DFT results

amorphous In-Zn oxide (In:Zn = 1:1), O atom (bonded to 3 In and 1 Zn; 2.97 Å from the defect) at interstitial H (charge +1; as a hydroxyl; nearest metals In at 2.6 Å, In at 2.7 Å, In at 2.7 Å, In at 2.8 Å and In at 2.9 Å) by HSE06 on r2SCAN geometries (remark: such values missed their lab check; a learned potential made the glass) => quadrupole coupling C_Q of ¹⁷O 2.03 MHz
amorphous ternary oxide containing indium and zinc in a mole ratio of 1 to 5, O atom (bonded to 1 In and 3 Zn; 3.57 Å from the defect) at an O vacancy holding one H (charge -1; as H on metal; the missing O was bonded to 2 In and 1 Zn; nearest metals In at 1.7 Å, Zn at 1.8 Å, In at 2.6 Å, Zn at 2.8 Å and In at 3.0 Å) by r²SCAN (remark: such values missed their lab check; a learned potential made the glass; it may ionize in a larger cell; metals trap two of the electrons, and in HSE06 such forms are almost never as stable as charge +1) => quadrupole coupling C_Q of ¹⁷O -3.23 MHz, field-gradient asymmetry η 0.41
a-InGaZnO (In:Ga:Zn = 3:1:1), O atom (bonded to 3 In and 1 Ga at 1.89 to 2.27 Å), melt-quench model no. 5, without defects by LAK on r2SCAN geometries (remark: such values missed their lab check; a learned potential made the glass; the sign means little, as η is near 1) => quadrupole coupling C_Q of ¹⁷O -3.04 MHz
amorphous In-Ga-Zn oxide (In:Ga:Zn = 5:1:6), O atom (bonded to 3 In and 1 Zn at 2.00 to 2.23 Å), defect-free, quenched sample 7 by LAK on r2SCAN geometries (remark: such values missed their lab check; a learned potential made the glass) => quadrupole coupling C_Q of ¹⁷O 2.02 MHz
amorphous ternary oxide containing indium and gallium in a mole ratio of 3 to 1, O atom (bonded to 2 In and 1 Ga at 1.86 to 2.19 Å), melt-quench model no. 5, without defects by r2SCAN with semicore states (remark: such values missed their lab check; a learned potential made the glass) => quadrupole coupling C_Q of ¹⁷O 3.94 MHz
a-InGaZnO (In:Ga:Zn = 3:1:2), O atom (bonded to 2 In and 2 Zn; 3.49 Å from the defect) at an O vacancy (charge +2; the missing O was bonded to 3 In; nearest metals In at 2.5 Å, In at 2.6 Å, In at 3.0 Å, Zn at 3.2 Å and Zn at 3.4 Å) by HSE06 on r2SCAN geometries (remark: such values missed their lab check; a learned potential made the glass) => quadrupole coupling C_Q of ¹⁷O 2.12 MHz
a-InGaZnO (In:Ga:Zn = 1:1:4), O atom (bonded to 4 Zn; 2.58 Å from the defect) at an O vacancy (charge 0; the missing O was bonded to 4 Zn; nearest metals Zn at 1.6 Å, Zn at 1.9 Å, Zn at 1.9 Å, Zn at 3.0 Å and In at 3.6 Å) by r²SCAN (remark: such values missed their lab check; a learned potential made the glass) => quadrupole coupling C_Q of ¹⁷O 1.48 MHz, field-gradient asymmetry η 0.79
a-InGaZnO (In:Ga:Zn = 2:3:1), O atom (bonded to 2 In and 1 Zn; 2.89 Å from the defect) at interstitial H (charge -1; as H on metal; nearest metals Zn at 1.6 Å, Ga at 1.7 Å, Ga at 3.2 Å, Ga at 3.5 Å and Zn at 3.6 Å) by HSE06 on r2SCAN geometries (remark: such values missed their lab check; a learned potential made the glass; usually not the lowest form at this charge) => quadrupole coupling C_Q of ¹⁷O 5.19 MHz